With HSE06, we obtain for a vacancy of P in zinc-blende GaP (space group F-43m) (net spin 1 μB at charge 0 and 0 μB at charge -1) (remark: one charge is never the lowest (negative U)) an acceptor ionization energy (0/−) of 1.00 eV and a (0/−) acceptor level below the conduction band of 1.26 eV.
Calculations on a Ni interstitial defect (Ni_i) in alpha-GeSe (space group Pnma, No. 62) with HSE06 (remark: a lower state may be missing; less sure for a partly filled d or f shell; this method missed its lab check) yield a (2+/+) double donor level above the valence band of 0.33 eV.
Calculations on interstitial W in monoclinic HfO2 (space group P21/c) (net spin 1 μB at charge -3 and 0 μB at charge -4) with r2SCAN (remark: one charge is never the lowest (negative U); one charge would lose its carrier to a band; this method missed its lab check) yield a (3−/4−) transition level above the valence band of 4.63 eV and a (3−/4−) transition level below the conduction band of -0.04 eV.
Calculations on a P interstitial defect (P_i) in zircon (ZrSiO4) with r2SCAN with HSE06 band edges (remark: a lower state may be missing; the host's gap may be too narrow) yield a (+/−) transition level above the valence band of 3.91 eV, a (+/−) transition level below the conduction band of 2.54 eV, a (−/3−) transition level above the valence band of 5.08 eV and a (−/3−) transition level below the conduction band of 1.37 eV.
With r2SCAN with HSE06 band edges, we obtain for a C interstitial defect (C_i) in rhombohedral perovskite AlLaO3 (remark: r2SCAN misplaces the host's 4f levels; a lower state may be missing; a charge may not be stable; the host's gap may be too narrow) a (3+/2+) triple donor level above the valence band of 2.45 eV, a (3+/2+) triple donor level below the conduction band of 2.86 eV, a (2+/+) double donor level above the valence band of 2.95 eV, a (2+/+) double donor level below the conduction band of 2.37 eV, a (+/0) donor level above the valence band of 2.96 eV and a donor ionization energy (+/0) of 2.36 eV.
Calculations on a substitutional Mg impurity at the Ti site (MgTi) in anatase (TiO2) (total magnetic moment 1 μB for q = -1 and 0 μB for q = -2) with DD-r2SCAN (remark: one charge is never the lowest (negative U)) yield a (−/2−) double acceptor level above the valence band of 1.15 eV and a (−/2−) double acceptor level below the conduction band of 2.82 eV.
Calculations on a single Co impurity in phosphosilicate glass at 1 P : 8 Si (energetically preferred site of each cell, arithmetic mean over cells) with r2SCAN+rVV10 on r2SCAN geometries (remark: not checked against measurements; the glass is a bond-switching model) yield a (2+/+) double donor level above the valence band of 2.01 eV, a (+/0) donor level above the valence band of 3.38 eV and an acceptor ionization energy (0/−) of 4.26 eV.
With r2SCAN with HSE06 band edges, we obtain for an Al interstitial defect (Al_i) in ordered ZnSe0.25S0.75 (space group P-43m, No. 215) (ordered alloy) (remark: a lower state may be missing; an unsure finite-size correction; the host's gap may be too narrow; the guest may have taken a host atom's site) a (3+/+) transition level above the valence band of 1.67 eV and a (3+/+) transition level below the conduction band of 1.36 eV.
With r2SCAN, we obtain for the B–Mg complex (BSi–MgSi) in 4H-SiC (on two quasi-cubic Si lattice sites, total spin moment 3 μB in the 0 charge state and 2 μB in the -1 charge state, a metastable rather than ground state in the -1 charge state) (remark: the spin is unsure; this method missed its lab check) an acceptor ionization energy (0/−) of 0.41 eV and a (0/−) acceptor level below the conduction band of 2.20 eV.
Calculations on a substitutional P impurity at the O site (PO) in rhombohedral YOF with DD-RSH-CAM (remark: the host's gap may be too wide; this method missed its lab check) yield a (5+/+) transition level above the valence band of 4.38 eV and a (5+/+) transition level below the conduction band of 4.14 eV.
Calculations on the S–Zr complex (SO–ZrSi) in α-quartz SiO2 (total magnetic moment 0 μB for q = 0 and 1 μB for q = -1) with HSE06 yield an acceptor ionization energy (0/−) of 7.06 eV and a (0/−) acceptor level below the conduction band of 0.77 eV.
With HSE06, we obtain for the O–O complex (O_i–O_i) in ZnGaInO4 (space group P2/m, No. 10) (cation-ordered structure, total magnetic moment 1 μB for q = -1 and 0 μB for q = -2) (remark: one charge is never the lowest (negative U); the pair isn't bound at some charges) a (−/2−) double acceptor level above the valence band of 2.02 eV and a (−/2−) double acceptor level below the conduction band of 1.00 eV.